Simulation summary

1. Al$_{3}$PSb$_{2}$ in Imm2: HSE06@PBE computed direct band gap 1.500 eV
2. ordered In$_{0.5}$Ga$_{0.5}$P$_{0.75}$Sb$_{0.25}$ in Amm2, silicon-on-phosphorus substitution (site 1 of 2), 8.33% Si: DFT-PBEsol lattice constant a 4.116 angstrom, lattice constant b 8.120 angstrom, length of lattice vector c 11.86 angstrom, average distance from the dopant site to its 4 nearest neighbors 2.506 angstrom, relative change in volume per atom 0.093 %
3. β-Si$_{3}$N$_{4}$, (0001) slab, 4.4 Å film: HSE06@PBE ionization potential 6.75 eV
4. KLaPdO$_{3}$ in C2/m, (100) slab, 6.5 Å film: PBE0@PBE computed bandgap 2.82 eV